Calculated properties

r2SCAN+rVV10 gives perovskite-phase SrGeO₃ (stress-free, space group Pm-3m) (remark: not checked against measurements; its symmetry isn't settled) a Ge-site ECoN of 6, a greatest distance of any Ge atom from its ideal site of 0.00 Å and a greatest distance of any O atom from its ideal site of 0.00 Å.

r2SCAN+rVV10 gives Pca2₁ ZrO₂ with 6.25% Ge on the cation sites (clamped to the polar phase's (001) plane at 0% biaxial strain, in its own lowest orientation, one quasi-random Zr30Ge2O64 cell) an effective coordination of Ge atoms of 5.6, a d_mean(Ge), bond length of 1.917 Å, an effective coordination of Zr atoms of 6.5, a d_mean(Zr), bond length of 2.135 Å, an effective coordination of O atoms of 3.2 and a d_mean(O), bond length of 2.115 Å.

r2SCAN+rVV10 gives rutile TiO₂ with 1 Ti replaced by Ge in a supercell of 8 formula units ((110) film at -2% biaxial strain, space group C2/m) (remark: not checked against measurements; for one orientation of the dopants) a Ge-site ECoN of 6, a greatest distance of any Ge atom from its ideal site of 0.00 Å and a greatest distance of any O atom from its ideal site of 0.06 Å.